Computed values

Q: What does HSE06 hybrid DFT give for BaCuSi (100) (P4/nmm) (slab thickness = 10.4 Å) (remark: doubtful: it includes the strain energy of another functional's geometry)?
A: The surface energy is 0.68 J/m².

Q: What does r2SCAN+rVV10 give for La3Ir7Rh2 (R-3m)?
A: The volume is 18.2 Å³ per atom.

Task: estimate the rVV10 result for Mn substituting for Sb in rhombohedral Sb2Te3 (R-3m) (1 in 14).
Answer: substitution energy 0.43 eV

Task: estimate the r2SCAN meta-GGA result for a neutral Ge vacancy (next to 2 Ge and 2 Sn) in Sn4SiGe3 (Pmm2) (32-atom cell).
Answer: density of states within about 0.4 eV of the Fermi level 0.214 states/eV per atom

Task: estimate the r2SCAN meta-GGA result for Ni substituting for B in w-BN (P63mc) (1 in 36).
Answer: net spin moment of the cell 3 μB and largest spin moment on one atom 1.599 μB

Q: What does HSE06 hybrid DFT give for a neutral Hg-on-Na antisite defect (Hg_Na) in Na2HgBr4 (Cmmm) (28-atom supercell, referenced to the pure elements) (remark: doubtful: it includes the strain energy of another functional's geometry)?
A: The formation energy is 3.54 eV.

Q: What does r2SCAN-L give for CrPt2Al (P4/mmm) (remark: doubtful: it includes the strain energy of another functional's geometry)?
A: The formation energy is -0.61 eV per atom.

Q: What does PET-MAD-S 1.6 (machine-learned potential) give for BaRuIrAs2 (I-4m2)?
A: The shear modulus (Hill average) is 44.05 GPa, the Young's modulus (Hill average) is 111.5 GPa, the elastic constant C11 is 177.3 GPa, the elastic constant C12 is 57.00 GPa, the elastic constant C13 is 43.66 GPa and the elastic constant C33 is 101.7 GPa.

Q: What does HISS+SOC give for a (100) film of K2CaBr4 (about 12 Å thick (on the ordered crystal's own axes))?
A: The computed smallest direct gap is 5.804 eV.

Q: What does DFT (PBEsol) give for TiVAl2 (100) (I4/mmm) (slab thickness = 11.6 Å)?
A: The density of states within about 0.2 eV of the Fermi level is 0.739 states/eV per atom.

Task: estimate the HSE06 hybrid DFT result for 211 MAX phase Ti2AlC.
Answer: density of states within about 0.4 eV of the Fermi level 0.256 states/eV per atom

Task: estimate the DFT (PBEsol) result for the (010) surface of α-RuP4 (P21/c) (9.3 Å film).
Answer: computed band gap 0.25 eV
In the lab, bulk RuP4 (r, CdP4 type, P21/c) shows a band gap of 0.38 eV (powder, 300 to 500 K, thermal gap, twice the resistivity activation energy, resistivity vs temperature).

Q: What does DFT (PBEsol) give for CdHg3Zn6S10 (Pm)?
A: The mean distance from Hg to its 4 nearest neighbours is 2.509 Å and the mean distance from Cd to its 4 nearest neighbours is 2.489 Å.

Task: estimate the MS0 result for TaVSi (P4/nmm) (remark: doubtful: it includes the strain energy of another functional's geometry).
Answer: formation energy -0.50 eV per atom

Q: What does HSE06 hybrid DFT give for neutral interstitial Si (Si_i) in LaV2Si2C (P4/mmm) (calculated in a cell of 24 atoms)?
A: The density of states within about 0.4 eV of the Fermi level is 0.349 states/eV per atom.

Task: estimate the r2SCAN meta-GGA result for a neutral missing Au atom (v_Au) in CaAuF4 (I4/mcm) (calculated in a cell of 24 atoms).
Answer: mean outward shift of the defect site's first shell of neighbours 0.071 Å and largest shift of a host atom 0.219 Å

Task: estimate the r2SCAN+D3(BJ) result for the (110) surface of Pd2ZnIn (Fm-3m) (6.7 Å film).
Answer: density of states within about 0.2 eV of the Fermi level 0.382 states/eV per atom

Task: estimate the HSE06 hybrid DFT result for Ni2PtF8 (C2/m) (remark: not the ground state).
Answer: volume 12.0 Å³ per atom

Task: estimate the r2SCAN meta-GGA result for Cu substituting for Ge (Cu_Ge) in chalcopyrite cadmium germanium diarsenide (1 of 8 replaced).
Answer: lattice constant a 5.945 Å, lattice constant c 11.33 Å, mean distance from the doped site to its 4 nearest neighbours 2.351 Å and change in volume per atom -0.933 %

Task: estimate the HISS+SOC result for Au4CuGa (Cmmm).
Answer: computed band gap 0.00 eV

Q: What does vdW-DF3-opt1 give for a sheet of TaMoReS6?
A: The electron affinity is 4.60 eV.

Task: estimate the DFT (PBEsol) result for Ba2NiO4 (I4/mmm).
Answer: volume 14.1 Å³ per atom

Q: What does HSE06 hybrid DFT give for Ge substituting for Cu (Ge_Cu) in wurtz-stannite Cu2CdSiS4 (1 of 8 replaced) (remark: doubtful: it includes the strain energy of another functional's geometry)?
A: The substitution energy is 2.97 eV.

Q: What does TPSS give for S substituting for Se (S_Se) in Sn3SeTe2 (P-3m1) (1 of 4 replaced) (remark: doubtful: it includes the strain energy of another functional's geometry)?
A: The substitution energy is 0.19 eV.